Simulation summary

RPBE//r2SCAN+rVV10 predicts that the reaction PH2* → PH* + H* (decomposition of an adsorbed fragment; the group's H moves to a surface Si atom that is two bonds from its site, and its P atom bonds to a surface Si atom that is two bonds from its site) at the two atoms of one dimer (Si-PH2 and Si-H) on otherwise clean Si(001)-2×1 with in-plane strain ε∥ = −1.5% (lateral cell area of 2.29 nm²) (remark: r2SCAN+rVV10 missed its lab check on barriers; a bare dimer is flat rather than buckled in some state) has an activation barrier of 1.02 eV and an Ea,rev of 1.08 eV. ωB97M-V/C-PCM//B3LYP-D4 gives the aqueous HF + HCl etch step that breaks the Si-O bond of the SiO2 model cluster Si(OH)3-OSiH3 (3 additional explicit water molecules, 1 M preassociated etchant, associative pathway) (remark: this method missed its lab check; in ωB97M-V/SMD it lies below a neighboring minimum, so is no barrier from that side) a ΔG‡ for Si-O bond cleavage via TS3 measured from the separated reactants at 25 °C of 26.9 kJ mol⁻¹.